First-principles data

Compound  Symmetry  Case  Method  Remark  Density of states within about 0.4 eV of the Fermi level [states/eV per atom]
Mg3Sc6O  R-3m  neutral Mg on the Sc site (site 1 of 2), simulation box of 40 atoms  r2SCAN+rVV10  -  1.194
Zr3Nb2MoN6  P-6m2  neutral Mo on the Zr site (site 2 of 2), simulation box of 48 atoms  SG4  -  0.413
ZrRhAl5  P4/mmm  Zn substituting for Al (12-fold site), 2.5% Zn  PBEsol  -  0.312
Au3Zn  P-6m2  -  r2SCAN  doubtful  0.364